First-principles data

1. monoclinic CuHg$_2$InS$_4$ (space group Cm): MACE-MPA-0 (machine-learned potential) bulk elastic modulus 50 GPa
2. cubic ordered Al$_{0.25}$In$_{0.75}$Se (space group Pm$\bar{3}$m): HSE06 bulk elastic modulus 61 GPa
3. trigonal SrGdAu$_2$Ga$_2$ (space group P$\bar{3}$m1): MACE-MPA-0 (machine-learned potential) bulk elastic modulus 53 GPa
4. triclinic ordered AuIn$_{0.5}$Al$_{0.5}$SSe (space group P1): PBEsol bulk elastic modulus 34 GPa
5. rhombohedral In$_7$N$_3$Sb$_4$ (space group R3): PBEsol bulk elastic modulus 67 GPa
6. Hf2VN3 (space group Immm): PET-OMat-S (machine-learned potential) bulk elastic modulus 249 GPa
7. trigonal CdZn$_5$S$_3$Se$_3$ (space group P3m1): PBEsol bulk elastic modulus 68 GPa
8. ZrPtIn (space group P-62m): SOGGA bulk elastic modulus 161 GPa
9. KNaLiAs (space group R3m): PET-OMat-S (machine-learned potential) bulk elastic modulus 15 GPa
10. orthorhombic VPd$_2$Zn (space group Fmmm): PBEsol bulk elastic modulus 179 GPa
11. monoclinic Sc$_2$Te$_3$ (scandium(III) telluride) (space group P2$_1$/m): PBEsol bulk elastic modulus 35 GPa
12. tetragonal Mg$_2$PdH$_4$ (space group I4/mmm): MACE-MPA-0 (machine-learned potential) bulk elastic modulus 72 GPa
13. tetragonal Ti$_4$Ag$_3$Hg (space group I4/mmm): PBEsol bulk elastic modulus 128 GPa
14. rhombohedral AgNaSn$_2$I$_6$ (space group R3): WC bulk elastic modulus 23 GPa
15. monoclinic K$_2$NaInI$_4$ (space group P2/m): PET-OMAD-S (machine-learned potential) bulk elastic modulus 15 GPa
16. Ti3AuAl2 (space group P4/mmm): EAM (force field) bulk elastic modulus 66 GPa